Simulation summary

crystal & space group & case & method & result \\
\hline
CuCd2GaTe4 & I-42m & - & r²SCAN & energy of formation -0.43 eV/atom \\
ScSb3Te6 & R-3m & substitutional C on the Te site & the study of a defect in HSE06 (with r2SCAN+rVV10's lattice and size correction) & defect's acceptor level by HSE06, above the valence-band top 0.35 eV; defect's deepest level by HSE06, from the nearer band edge 0.35 eV \\